Calculated properties

When an F atom (bonded to W; one of 3 alike) of intact adsorbed WF6 on amorphous HfO2 surface at a coverage of 6.7 F atoms per nm² (adsorption density 0.84 nm⁻²) is calculated with r2SCAN+rVV10 (remark: one small patch, and a learned potential made the glass; the surface is metastable, as it has a lower form; a bond of the surface opens), the F–W bond length is 1.84 Å and the vertical distance above the highest heavy atom of the adsorbate-free surface is 0.4 Å.